DFT results

## rock-salt HfC in Fm-3m, (001) surface, 9.2 Å film
DFT (LDA) results
computed energy band gap: 0.0 eV

## orthorhombic indium gallium aluminum arsenide (InGaAlAs₃) in No. 44, (100) facet, 4.1 Å film
HSE06@PBE results
VBM depth below vacuum: 5.5 eV

## rhombohedral yttrium scandium nitride (Y₃Sc₄N₇) in No. 160
DFT-PBE results
a: 3.317 Å
cell length c: 56.82 Å

## HfTiZrNbO8 in P2
DFT (r2SCAN) results
remark: doubtful: it includes the strain energy of another functional's geometry
formation energy per atom: -3.4 eV/atom

## PAsO₄, point defect F(O) (site 1 of 3) in a sheet, 1 in 16
DFT-PBE results
computed widest band gap in the vicinity of the Fermi level: 2.206 eV
computed gap between the highest occupied and lowest unoccupied levels: 1.295 eV

## SnBi in I-4m2, (100) surface, 15.5 Å film
PET-OMAD-S (machine-learned potential) results
specific surface energy: 0.3 J/m2

## B-Nb₂O₅, point defect Sn(Nb), 1 in 8
DFT-PBE results
remark: doubtful: the moment doesn't fit the electron count, so bands are partly filled on this k-mesh
computed widest band gap in the vicinity of the Fermi level: 2.581 eV
computed gap between the highest occupied and lowest unoccupied levels: 0.000 eV
experimental value: Nb2O5 (phase not stated): band gap 3.4 eV (n-type)

## Fe, (111)-oriented slab, about 12 Å thick, with V for the outermost Fe
DFT-PBEsol results
remark: doubtful
E_vac − EF: 3.8 eV

## trigonal SiC in No. 156, point defect Sb(Si) (site 2 of 5), 1 in 20
MACE-MPA-0 (machine-learned potential) results
ΔE_sub: 3.7 eV

## tetragonal rubidium lanthanum titanium oxide (RbLaTiO₄) in No. 107, point defect P(O) (5-fold site), 1 in 20
vdW-DF results
remark: doubtful: it includes the strain energy of another functional's geometry
ΔE_sub: 6.6 eV

## altaite (PbTe), neutral point defect Te(Pb), 32-atom cell, Te-rich
revTPSS results
remark: doubtful: it includes the strain energy of another functional's geometry
defect formation enthalpy ΔHf: 1.0 eV

## rhombohedral aluminum oxide (Al₂O₃) in No. 148, (11-20) facet, 9.6 Å film
BLYP+D3(BJ) results
EA: 3.3 eV
experimental value: Al2O3 (phase not stated): electron affinity 1 eV